The reaction Ru(chd)(CO)3 → Ru(chd)(CO)2* + CO (Ru(chd)(CO)3 = tricarbonyl(1,3-cyclohexadiene)ruthenium) on AlN(0001), with NH2 on three in four of the top Al atoms and NH3 on the rest (1.00 nm² cell) was studied in r2SCAN+rVV10 (remark: the polar slab has an unscreened field), where its Ru-N distance of the bond formed in the reaction, in the product geometry equals 2.34 angstrom.

Within r2SCAN+rVV10, the reaction Ru(dmbd)(CO)3 → Ru(dmbd)(CO)2* + CO (Ru(dmbd)(CO)3 = tricarbonyl(2,3-dimethylbutadiene)ruthenium) on amorphous Si3N4 film surface with NH2 and NH site densities of 4.3 and 4.3 nm⁻², respectively (supercell area of 1.16 nm²) (remark: its edge-sharing tetrahedra may be unusually reactive; one patch of a glass that a learned potential made; the slab has a lower form) is found to have a Ru-N distance of the bond formed in the reaction, in the product geometry of 2.24 angstrom.